Calculated properties

A Mn-on-Mg substitution in magnesium lanthanum nitride (MgLa2N2) (I4/mmm) (1 in 5) was studied in r2SCAN meta-GGA, where its energy of substitution equals -0.3 eV.